Within r2SCAN, La2MoO6 (I-42m) is found to have a density ρ of 5.23 g cm⁻³, an E_compound − E_competing phases of 84 meV/atom and a crystal binding energy relative to isolated atoms of 6.49 eV/atom. Within r2SCAN, HoFe₆Al₆ (Immm) is found to have a density ρ of 6.01 g cm⁻³, an E_compound − E_competing phases of -6 meV/atom and a density of states at the Fermi level of 0.46 per eV per atom. Within PBEsol, HfTi2Sb (P42/mmc) is found to have a density ρ of 8.91 g cm⁻³, an E_compound − E_competing phases of 94 meV/atom and a density of states at the Fermi level of 1.62 per eV per atom. Within r2SCAN, K₂PbCl₄ (Pbam) is found to have a density ρ of 3.22 g cm⁻³, an E_compound − E_competing phases of 0 meV/atom and a crystal binding energy relative to isolated atoms of 3.28 eV/atom.